Simulation summary

Q: What does DFT (r2SCAN) give for rhombohedral intermetallic CaAl₂ (R-3m, No. 166)?
A: The average DOS within approximately ±0.2 eV of the Fermi level is 0.388 states/eV per atom.

Q: What does DFT-LDA give for tetragonal hafnium nickel zinc germanide HfNi₄Zn₂Ge (P4/mmm, No. 123)?
A: The average DOS within approximately ±0.2 eV of the Fermi level is 0.596 states/eV per atom.

Q: What does MS-B86bl give for tetragonal BaIr₂BAs (I4mm, No. 107) (sheared by +3.6% between the [110] and [001] axes)?
A: The average DOS within approximately ±0.2 eV of the Fermi level is 0.277 states/eV per atom, the strain energy Es is 3.107 meV/atom and the shear stress is 1.431 GPa.

Q: What does DFT (r2SCAN) give for cubic manganese iron indium oxide Mn₆FeInO₂ (Fm-3m, No. 225) ((001) biaxial strain, ε∥ = -3.6%, ε⊥ = 0)?
A: The average DOS within approximately ±0.2 eV of the Fermi level is 0.500 states/eV per atom, the maximum spin magnetic moment on a single atom is 3.582 Bohr magnetons and the average of the two in-plane principal stresses (tension taken as positive) is -7.113 GPa.

Q: What does BEEF-vdW give for hexagonal intermetallic Mg₃Y₃Au₂Cu (P-62m, No. 189) ((11-20) biaxial strain, ε∥ = +2.4%, ε⊥ = 0)?
A: The average DOS within approximately ±0.2 eV of the Fermi level is 0.802 states/eV per atom.

Q: What does DFT (r2SCAN) give for tetragonal vanadium gold arsenide VAu₅As (P4/mmm, No. 123) (remark: not the ground state)?
A: The average DOS within approximately ±0.2 eV of the Fermi level is 0.725 states/eV per atom, the spin polarisation near the Fermi level is 46.37 %, the maximum spin magnetic moment on a single atom is 2.659 Bohr magnetons and the orbital moment m_orb of the most strongly magnetic element is 0.060 Bohr magnetons.

Task: estimate the DFT (r2SCAN) result for tetragonal zirconium molybdenum carbide Zr₄MoC₄ (I4/m, No. 87).
Answer: average DOS within approximately ±0.2 eV of the Fermi level 0.412 states/eV per atom, modulus of rigidity (Hill average) 142.3 GPa, Hill-averaged Young's modulus 346.5 GPa, C11 422.4 GPa, C12 101.5 GPa and C13 95.73 GPa

Task: estimate the hybrid DFT (HSE06) result for orthorhombic SrCuO₂ (-3.6% [001] uniaxial strain, lateral dimensions fixed).
Answer: average DOS within approximately ±0.2 eV of the Fermi level 0.105 states/eV per atom

Task: estimate the SCAN result for WC-type molybdenum monocarbide (ε_[1-100] = +1%, uniaxial).
Answer: average DOS within approximately ±0.2 eV of the Fermi level 0.198 states/eV per atom, average band velocity magnitude at EF 5.788 10⁵ m/s, strain energy Es 2.056 meV/atom and stress along the uniaxial loading direction (positive for tension) 5.733 GPa

Q: What does DFT (PBEsol) give for BaRh2Sn (P63/mmc)?
A: The average DOS within approximately ±0.2 eV of the Fermi level is 0.674 states/eV per atom.

Q: What does WC give for tetragonal intermetallic TiV₅Cr₂ (I4/mmm, No. 139)?
A: The average DOS within approximately ±0.2 eV of the Fermi level is 1.588 states/eV per atom.

Q: What does DFT (PBEsol) give for monoclinic intermetallic TaCo₂ (C2/m, No. 12)?
A: The average DOS within approximately ±0.2 eV of the Fermi level is 0.843 states/eV per atom, the spin polarisation near the Fermi level is -13.89 %, the modulus of rigidity (Hill average) is 107.4 GPa, the Hill-averaged Young's modulus is 282.7 GPa, the maximum spin magnetic moment on a single atom is 0.247 Bohr magnetons and the νH is 0.316.

Q: What does TM give for VFe8 (I4/mmm) (+1.5% biaxial strain in the (001) plane) (remark: doubtful)?
A: The average DOS within approximately ±0.2 eV of the Fermi level is 0.622 states/eV per atom, the spin polarisation near the Fermi level is 24.51 % and the maximum spin magnetic moment on a single atom is 2.203 Bohr magnetons.

Q: What does DFT-LDA give for tetragonal palladium indium antimonide PdInSb₄ (P4/mmm, No. 123) (in the PdAgSb₄ lattice)?
A: The average DOS within approximately ±0.2 eV of the Fermi level is 0.538 states/eV per atom.

Q: What does DFT (r2SCAN) give for tetragonal intermetallic WCo₃Ni₄ (I4/mmm, No. 139)?
A: The average DOS within approximately ±0.2 eV of the Fermi level is 0.876 states/eV per atom, the spin polarisation near the Fermi level is -41.09 % and the maximum spin magnetic moment on a single atom is 2.007 Bohr magnetons.

Q: What does DFT (r2SCAN) give for hexagonal intermetallic LaLi₃Al₂ (P6/mmm, No. 191)?
A: The average DOS within approximately ±0.2 eV of the Fermi level is 0.647 states/eV per atom.

Q: What does DFT (PBEsol) give for SrN (C2/m)?
A: The average DOS within approximately ±0.2 eV of the Fermi level is 0.523 states/eV per atom.

Task: estimate the DFT-LDA result for tetragonal intermetallic V₃NbCo₂ (P4/mmm, No. 123).
Answer: average DOS within approximately ±0.2 eV of the Fermi level 1.708 states/eV per atom and maximum spin magnetic moment on a single atom 0.000 Bohr magnetons

Q: What does hybrid DFT (HSE06) give for tetragonal intermetallic Y₂Zn₂In (P4/mbm, No. 127) (remark: doubtful)?
A: The average DOS within approximately ±0.2 eV of the Fermi level is 0.493 states/eV per atom.

Task: estimate the DFT (PBEsol) result for tetragonal cerium zinc nitride Ce₃ZnN (P4/mmm, No. 123).
Answer: average DOS within approximately ±0.2 eV of the Fermi level 2.254 states/eV per atom, modulus of rigidity (Hill average) 35.17 GPa, Hill-averaged Young's modulus 91.28 GPa, C11 123.3 GPa, C12 73.48 GPa and C13 56.84 GPa

Q: What does r2SCAN-L give for Ba3SrMg4 (P4/mmm) (-1.5% uniaxial strain along [001])?
A: The average DOS within approximately ±0.2 eV of the Fermi level is 0.889 states/eV per atom.

Q: What does r2SCAN+rVV10 give for trigonal V₂MoSe₄Te₂ (P3m1, No. 156) (in the Ta₂MoSe₄Te₂ lattice)?
A: The average DOS within approximately ±0.2 eV of the Fermi level is 0.265 states/eV per atom, the spin polarisation near the Fermi level is 43.36 % and the maximum spin magnetic moment on a single atom is 1.240 Bohr magnetons.

Q: What does DFT-LDA give for Al3Sb2Se (Immm) (on the lattice of Sc3Sb2Se)?
A: The average DOS within approximately ±0.2 eV of the Fermi level is 0.294 states/eV per atom.

Q: What does WC give for orthorhombic iridium diboride (IrB₂) (Pmmn, No. 59) (pressure: 5 GPa)?
A: The average DOS within approximately ±0.2 eV of the Fermi level is 0.268 states/eV per atom.